Formula	Symmetry	System	Functional	Rigid separation energy (at a rigid opening of 0.25 Å) [J/m²]	Rigid separation energy (at a rigid opening of 0.45 Å) [J/m²]	Rigid separation energy (at a rigid opening of 0.52 Å) [J/m²]	Rigid separation energy (at a rigid opening of 0.65 Å) [J/m²]	Rigid separation energy (at a rigid opening of 0.9 Å) [J/m²]	Rigid separation energy (at a rigid opening of 1.4 Å) [J/m²]
Ru	P63/mmc	cleavage through a sheet of Rh on Ru sites in the (0001) plane, 3.95 Rh per nm² or 1 per 4 primitive cells of the plane, neutral cell, cut between atomic planes 2.13 Å apart	r²SCAN	0.460	1.169	1.434	1.923	2.803	4.139